First-principles data

[PBEsol on HSE06 geometries] alpha-Al2O3 (R-3c), nearest-neighbor F_O–La_Al pair, charge 0, spin 1/2, about C1 symmetry, nucleus: Al with 5 O at 1.81 to 2.03 Å, with the most spin (remark: this charge is never the stable one): quadrupole coupling constant CQ(²⁷Al) = -9.41 MHz, net unpaired spin inside the atomic Voronoi polyhedron = 0.298 electrons
[r2SCAN on HSE06 geometries] wurtzite AlN (P6_3mc), nearest-neighbor Sc_Al–Zr_Al pair, charge -1, spin 1, about Cs symmetry, nucleus: Al with 4 N at 1.80 to 1.91 Å, 3.2 Å from the atom with the most spin, mean of 2 alike: quadrupole coupling constant CQ(²⁷Al) = -4.36 MHz, net unpaired spin inside the atomic Voronoi polyhedron = 0.012 electrons